DFT results

Calculations on Pt2Sb (platinum antimonide) (space group Cmc21) with r2SCAN yield a density of states at the Fermi level with spin-orbit coupling of 0.49 per eV per atom.

With r²SCAN+rVV10 shifted to the HSE06 gap, we obtain for C16H15ClN4O2 (space group P-1) a refractive index at 589 nm for light polarized at 35° to a of 1.54, a n(589 nm) at 44° from the b axis of 1.94 and a n(589 nm) at 49° from the b axis of 2.77.

With r2SCAN, we obtain for the Y-Ni-Pt compound Y2NiPt2 (space group Immm) an interband contribution to ε2 at 0.5 eV of 51, an interband contribution to ε2 at 0.75 eV of 38, an interband contribution to ε2 at 1 eV of 30, an interband contribution to ε2 at 1.25 eV of 24, an interband contribution to ε2 at 1.5 eV of 24 and an interband contribution to ε2 at 2 eV of 20.

With r²SCAN+rVV10, we obtain for Hg3HfTe2F6 (space group P-3m1) a mean atomic volume of 21.3 Å^3/atom.